ωB97M-V with measured sublimation enthalpies gives the reaction Ru(acac)3(g) + 3/2 Al(CH3)3(g) → Ru(s) + 3/2 Al(acac)(CH3)2(g) + 15/4 C2H4(g) + 3/2 CO2(g) (acac: acetylacetonate) (remark: this method missed its lab check) a ΔH_rxn(298 K) of -2.05 eV.

CCSD(T) with measured sublimation enthalpies predicts that the Mo(CH2CHCHCH2)3/N2O process for Mo, Mo(CH2CHCHCH2)3(g) + 24 N2O(g) → Mo(s) + 12 CO2(g) + 9 H2(g) + 24 N2(g) has a ΔH_rxn(298 K) of -73.83 eV.

ωB97M-V with measured sublimation enthalpies gives the reaction RhCp(CO)2(g) + 23/12 O2(g) → Rh(s) + 2/3 CpH(g) + 5/3 CO2(g) + 2 CO(g) + 1/2 H2O(g) (remark: this method missed its lab check) a ΔH_rxn(298 K) of -8.05 eV.

ωB97M(2) with measured sublimation enthalpies predicts that the reaction IrH(PF3)4(g) + 1/16 chd(g) → Ir(s) + 4 PF3(g) + 3/8 CH4(g) (chd: 1,3-cyclohexadiene) (remark: the same calculation in ωB97M-V missed its lab check) has a ΔH_rxn(298 K) of 2.70 eV.